DFT results

| crystal | symmetry | system | method | remark | result | expt. |
|---|---|---|---|---|---|---|
| cubic LaAlO3 | Pm-3m | - | HSE06 hybrid DFT | - | calculated electronic band gap 4.88 eV | LaAlO3 (perovskite): band gap 5.6 eV (d-state bandgap) |
| HfCdGa2 | P4/mmm | - | PET-OMat-S (machine-learned potential) | - | cell volume per atom 18.5 Å³/atom | - |
| MnAg2SnTe4 | I-42m | - | r2SCAN+rVV10 | - | formation enthalpy -0.23 eV per atom | - |
| Au3Ga2B | Pmm2 | - | r2SCAN-L | - | formation enthalpy 0.28 eV per atom | - |
| rhenium monosilicide (ReSi) | P213 | - | DFT (PBEsol) | - | lowest zone-center optical phonon frequency (negative if imaginary) 129.7 cm⁻¹ | - |
| silicon dioxide (SiO2) | C2 | uniaxial strain ε = -0.75% along [100] | DFT (PBEsol) | - | lowest zone-center optical phonon frequency (negative if imaginary) 46.25 cm⁻¹; ε_∞ (isotropic average) 2.061; static refractive index n(0) averaged over directions 1.436 | unstrained SiO2 (amorphous): refractive index 1.46 (infrared); unstrained SiO2 (phase not stated): electronic permittivity 2.3 (square of refractive index) |
| PtCu2Al | F-43m | - | r2SCAN meta-GGA | - | cell volume per atom 13.1 Å³/atom | - |
| Mg3ZnGe2O8 | P-3m1 | - | DFT (PBEsol) | - | calculated lowest direct bandgap 3.067 eV | - |
| Rb2TeO4 | I-42m | - | r2SCAN+D3(BJ)-ATM | - | static dielectric constant ε_0 4.2 | - |
| SrCd2Bi2 | P-3m1 | - | DFT (PBEsol) | - | incompressibility 37 GPa | - |
| Sr2CaSbBr2Cl | P4/mmm | - | rev-vdW-DF2 | without LO-TO splitting | highest-frequency Γ mode without LO–TO splitting 189 cm⁻¹ | - |
| Ag3PoF | Pm-3m | - | HSE06 hybrid DFT | - | density of states N(E) averaged over approximately E_F ± 0.4 eV 0.093 states/eV per atom | - |
| VCr3Ru4 | Im-3m | - | PBEsol+SOC | - | calculated electronic band gap 0.00 eV | - |
| Ba2Ag2SeTeF2 | P4mm | (100) plane strained biaxially by +3% | HSE06 hybrid DFT | - | cell volume per atom 24.9 Å³/atom | - |
| LaIrAl3 | I4mm | - | SevenNet-0 (machine-learned potential) | doubtful: it relaxed to a cell whose proportions differ from the given one's by over 8% | elastic modulus C44 26.78 GPa; VRH Poisson's ratio 0.391; aggregate compressional wave velocity V_P 4.560 km s⁻¹; transverse wave speed c_T in a polycrystalline solid 1.931 km s⁻¹; elastic-constant Debye temperature T_D 237.1 K | - |
| germanium(IV) sulfide (GeS2) | I-42d | - | AM05 | without LO-TO splitting | highest-frequency Γ mode without LO–TO splitting 397 cm⁻¹ | - |